Task: estimate the PBEsol+D3(BJ) result for a (010) film of La6Ag5Al (about 8 Å thick ({110} on the underlying cubic axes)).
Answer: average DOS within approximately ±0.2 eV of the Fermi level 1.053 states/eV per atom

Q: What does r²SCAN give for C substituting for N (site 2 of 3) in α-P3N5 in C2/c (1 in 20)?
A: The net μ$_{spin}$ per cell is 1 Bohr magnetons and the maximum spin magnetic moment on a single atom is 0.403 Bohr magnetons.

Q: What does r2SCAN+rVV10 give for MnCr$_{2}$TaO$_{8}$ in No. 65 (remark: not the ground state; doubtful: it includes the strain energy of another functional's geometry)?
A: The heat of formation is -2.49 eV/atom.

Q: What does r2SCAN+D3(BJ) give for AlTaS4 in P2/m?
A: The a is 6.020 Å, the b is 3.426 Å, the lattice constant c is 6.219 Å, the density ρ is 4.606 g/cm^3, the mean NN distance is 2.408 Å and the average nearest-neighbor distance around S (CN = 3) is 2.430 Å.

Q: What does r²SCAN give for a neutral Li interstitial defect (Li$_\text{i}$) in Ca$_{4}$Bi$_{6}$O$_{13}$ in No. 38 (46-atom supercell, referenced to the pure elements) (remark: doubtful)?
A: The defect formation enthalpy ΔH$_{f}$ is -0.34 eV.

Q: What does GGA-PBEsol give for SnGe4C in Cm?
A: The heat of formation is 0.37 eV/atom.

Task: estimate the r2SCAN+D3(BJ) result for a sheet of ScHCl in R-3m (1 layer).
Answer: separation of the outermost nuclei along the surface normal 5.736 Å and a 3.470 Å

Task: estimate the PET-OMAD-S (machine-learned potential) result for Hf6HgBiPb in P-6.
Answer: volume per atom 21.9 Å^3/atom

Q: What does r2SCAN+SOC give for a substitutional Ge impurity at the P site (GeP) in In$_{3}$PSb$_{2}$ in No. 164 (1 of 4 replaced)?
A: The average DOS within approximately ±0.4 eV of the Fermi level is 0.476 states/eV per atom.

Q: What does GGA-PBEsol give for Sb substituting for Ge (site 2 of 7) in Ge7SSe3Te3 in Cm (1 in 28)?
A: The ΔE$_{sub}$ is 0.81 eV.

Task: estimate the r²SCAN result for ordered Sn$_{0.5}$Ge$_{0.4}$Si$_{0.1}$ in No. 5.
Answer: average DOS within approximately ±0.4 eV of the Fermi level 0.070 states/eV per atom

Task: estimate the HSE03 result for the (010) surface of GdNbO4 in P2/c (10.9 Å film) (remark: doubtful: it includes the strain energy of another functional's geometry).
Answer: surface formation energy 1.28 J/m²